r²SCAN+rVV10 gives orthorhombic CrSeCl (Pmma, No. 51) a m*_DOS,e of 1.22 m₀, an electron effective mass in the lightest direction of 0.14 m₀, an energy separation to the next conduction band at the CBM of 0.60 eV, a density of states effective mass of holes mdh of 0.50 m₀, a minimum eigenvalue of the hole effective-mass tensor of 0.14 m₀ and a largest principal effective mass of holes of 5.21 m₀.

r²SCAN+rVV10 predicts that Zr2RhIrBi2 (I-42d) has a m*_DOS,e of 0.31 m₀, an electron effective mass in the lightest direction of 0.35 m₀, an electron effective mass in the heaviest direction of 0.37 m₀, an energy separation to the next conduction band at the CBM of 0.24 eV, a density of states effective mass of holes mdh of 1.67 m₀ and a minimum eigenvalue of the hole effective-mass tensor of 0.55 m₀.

r2SCAN meta-GGA predicts that orthorhombic strontium gallium oxide (SrGa2O4) (Pnma, No. 62) has a m*_DOS,e of 0.31 m₀, an electron effective mass in the lightest direction of 0.27 m₀, an electron effective mass in the heaviest direction of 0.36 m₀, an energy separation to the next conduction band at the CBM of 1.47 eV, a density of states effective mass of holes mdh of 5.95 m₀ and a minimum eigenvalue of the hole effective-mass tensor of 3.52 m₀.

r2SCAN meta-GGA gives rhombohedral Sn2SeI2 (R-3m, No. 166) a m*_DOS,e of 0.29 m₀, an electron effective mass in the lightest direction of 0.25 m₀, an electron effective mass in the heaviest direction of 0.53 m₀, an energy separation to the next conduction band at the CBM of 0.79 eV, a density of states effective mass of holes mdh of 0.26 m₀ and a minimum eigenvalue of the hole effective-mass tensor of 0.22 m₀.

r2SCAN meta-GGA gives tetragonal copper beryllium gallium selenide (CuBe2GaSe4) (I-4, No. 82) a m*_DOS,e of 0.668 m₀, an electron effective mass in the lightest direction of 0.273 m₀, an electron effective mass in the heaviest direction of 0.531 m₀, an energy separation to the next conduction band at the CBM of 2.11 eV, a density of states effective mass of holes mdh of 2.172 m₀ and a minimum eigenvalue of the hole effective-mass tensor of 0.825 m₀.

r²SCAN+rVV10 predicts that rhombohedral Mg2NCl (R-3m, No. 166) has a m*_DOS,e of 0.27 m₀, an electron effective mass in the lightest direction of 0.22 m₀, an electron effective mass in the heaviest direction of 0.31 m₀, an energy separation to the next conduction band at the CBM of 2.90 eV, a density of states effective mass of holes mdh of 4.91 m₀ and a minimum eigenvalue of the hole effective-mass tensor of 1.21 m₀.

r2SCAN meta-GGA gives orthorhombic yttrium silver selenide (YAgSe2) (P212121, No. 19) a m*_DOS,e of 1.61 m₀, an electron effective mass in the lightest direction of 0.48 m₀, an electron effective mass in the heaviest direction of 3.56 m₀, an energy separation to the next conduction band at the CBM of 0.02 eV, a density of states effective mass of holes mdh of 0.61 m₀ and a minimum eigenvalue of the hole effective-mass tensor of 0.47 m₀.

r2SCAN meta-GGA gives ScTeCl (Pmmn) a m*_DOS,e of 2.33 m₀, an electron effective mass in the lightest direction of 0.92 m₀, an electron effective mass in the heaviest direction of 2.90 m₀, an energy separation to the next conduction band at the CBM of 0.02 eV, a density of states effective mass of holes mdh of 0.76 m₀ and a minimum eigenvalue of the hole effective-mass tensor of 0.18 m₀.

r²SCAN+rVV10 predicts that monoclinic strontium manganese mercury phosphide (Sr3Mn4Hg2P6) (C2/m, No. 12) has a m*_DOS,e of 0.58 m₀, an electron effective mass in the lightest direction of 0.23 m₀, an electron effective mass in the heaviest direction of 0.70 m₀, an energy separation to the next conduction band at the CBM of 0.39 eV, a density of states effective mass of holes mdh of 1.73 m₀ and a minimum eigenvalue of the hole effective-mass tensor of 0.36 m₀.

r²SCAN+rVV10 gives monoclinic NbOBr2 (C2, No. 5) a m*_DOS,e of 1.71 m₀, an electron effective mass in the lightest direction of 0.48 m₀, an electron effective mass in the heaviest direction of 11.43 m₀, an energy separation to the next conduction band at the CBM of 0.62 eV, a density of states effective mass of holes mdh of 14.50 m₀ and a minimum eigenvalue of the hole effective-mass tensor of 4.95 m₀.

r²SCAN+rVV10 predicts that monoclinic calcium indium chloride (CaInCl4) (C2/m, No. 12) has a m*_DOS,e of 0.69 m₀, an electron effective mass in the lightest direction of 0.50 m₀, an electron effective mass in the heaviest direction of 0.86 m₀, an energy separation to the next conduction band at the CBM of 2.22 eV, a density of states effective mass of holes mdh of 4.65 m₀ and a minimum eigenvalue of the hole effective-mass tensor of 1.34 m₀.

r2SCAN meta-GGA gives K2ZrO3 (Cmcm) a m*_DOS,e of 0.54 m₀, an electron effective mass in the lightest direction of 0.53 m₀, an electron effective mass in the heaviest direction of 0.55 m₀, an energy separation to the next conduction band at the CBM of 1.04 eV, a density of states effective mass of holes mdh of 3.71 m₀ and a minimum eigenvalue of the hole effective-mass tensor of 1.30 m₀.

r2SCAN meta-GGA predicts that cubic thallium hafnium chloride (Tl2HfCl6) (Fm-3m, No. 225) has a m*_DOS,e of 5.311 m₀, an electron effective mass in the lightest direction of 2.333 m₀, an electron effective mass in the heaviest direction of 2.333 m₀, an energy separation to the next conduction band at the CBM of 0.00 eV, a density of states effective mass of holes mdh of 8.899 m₀ and a minimum eigenvalue of the hole effective-mass tensor of 1.906 m₀.

r2SCAN meta-GGA gives monoclinic TeS2 (C2, No. 5) a m*_DOS,e of 1.68 m₀, an electron effective mass in the lightest direction of 0.51 m₀, an electron effective mass in the heaviest direction of 2.81 m₀, an energy separation to the next conduction band at the CBM of 0.38 eV, a density of states effective mass of holes mdh of 2.18 m₀ and a minimum eigenvalue of the hole effective-mass tensor of 0.49 m₀.

r²SCAN+rVV10 predicts that wurtzite MgTe (P63mc) has a m*_DOS,e of 0.19 m₀, an electron effective mass in the lightest direction of 0.19 m₀, an electron effective mass in the heaviest direction of 0.21 m₀, an energy separation to the next conduction band at the CBM of 0.43 eV, a density of states effective mass of holes mdh of 2.82 m₀ and a minimum eigenvalue of the hole effective-mass tensor of 1.24 m₀.

r²SCAN+U predicts that tetragonal lithium manganese bromide (Li2MnBr4) (I-4, No. 82) has a m*_DOS,e of 0.25 m₀, a minimum energy separation to the next conduction band for states near the CBM of 1.38 eV, an electron effective mass in the lightest direction of 0.40 m₀, an electron effective mass in the heaviest direction of 0.42 m₀, an energy separation to the next conduction band at the CBM of 1.44 eV and a density of states effective mass of holes mdh of 3.68 m₀.

r2SCAN meta-GGA predicts that monoclinic tantalum niobium sulfide (TaNbS8) (Cc, No. 9) has a m*_DOS,e of 1.54 m₀, an electron effective mass in the lightest direction of 0.36 m₀, an electron effective mass in the heaviest direction of 7.48 m₀, an energy separation to the next conduction band at the CBM of 0.26 eV, a density of states effective mass of holes mdh of 3.65 m₀ and a minimum eigenvalue of the hole effective-mass tensor of 0.33 m₀.

r2SCAN meta-GGA predicts that orthorhombic GaSi2P (Pmm2, No. 25) has a m*_DOS,e of 0.81 m₀, an electron effective mass in the lightest direction of 0.28 m₀, an electron effective mass in the heaviest direction of 0.63 m₀, an energy separation to the next conduction band at the CBM of 0.55 eV, a density of states effective mass of holes mdh of 0.88 m₀ and a minimum eigenvalue of the hole effective-mass tensor of 0.28 m₀.

r2SCAN meta-GGA predicts that tetragonal CuSiBO4 (I-4, No. 82) has a m*_DOS,e of 0.50 m₀, an electron effective mass in the lightest direction of 0.49 m₀, an electron effective mass in the heaviest direction of 0.54 m₀, an energy separation to the next conduction band at the CBM of 3.24 eV, a density of states effective mass of holes mdh of 22.43 m₀ and a minimum eigenvalue of the hole effective-mass tensor of 11.50 m₀.

r2SCAN meta-GGA predicts that rhombohedral MgCd2TeO6 (R3, No. 146) has a m*_DOS,e of 0.27 m₀, an electron effective mass in the lightest direction of 0.27 m₀, an electron effective mass in the heaviest direction of 0.28 m₀, an energy separation to the next conduction band at the CBM of 3.06 eV, a density of states effective mass of holes mdh of 3.87 m₀ and a minimum eigenvalue of the hole effective-mass tensor of 2.29 m₀.

r2SCAN meta-GGA predicts that trigonal Zn2PtTe2I4 (P-3m1, No. 164) has a m*_DOS,e of 0.94 m₀, an electron effective mass in the lightest direction of 0.39 m₀, an electron effective mass in the heaviest direction of 0.56 m₀, an energy separation to the next conduction band at the CBM of 0.32 eV, a hole density-of-states effective mass (r2SCAN) of 4.38 m₀ and a minimum eigenvalue of the hole effective-mass tensor of 0.76 m₀.

r²SCAN+U predicts that triclinic lithium manganese bromide (Li3MnBr5) (P1, No. 1) has a m*_DOS,e of 1.43 m₀, a minimum energy separation to the next conduction band for states near the CBM of 0.04 eV, an electron effective mass in the lightest direction of 3.00 m₀, an electron effective mass in the heaviest direction of 4.09 m₀, an energy separation to the next conduction band at the CBM of 2.56 eV and a density of states effective mass of holes mdh of 2.60 m₀.

r2SCAN meta-GGA predicts that trigonal calcium magnesium arsenide (CaMg2As2) (P-3m1, No. 164) has a m*_DOS,e of 1.62 m₀, an electron effective mass in the lightest direction of 0.29 m₀, an electron effective mass in the heaviest direction of 2.35 m₀, an energy separation to the next conduction band at the CBM of 2.06 eV, a density of states effective mass of holes mdh of 0.56 m₀ and a minimum eigenvalue of the hole effective-mass tensor of 0.20 m₀.

r2SCAN meta-GGA gives orthorhombic BiSCl (Pnma, No. 62) a m*_DOS,e of 0.36 m₀, a smallest principal electron effective mass from r2SCAN of 0.21 m₀, an electron effective mass in the heaviest direction of 0.65 m₀, an energy separation to the next conduction band at the CBM of 1.14 eV, a density of states effective mass of holes mdh of 2.12 m₀ and a minimum eigenvalue of the hole effective-mass tensor of 1.37 m₀.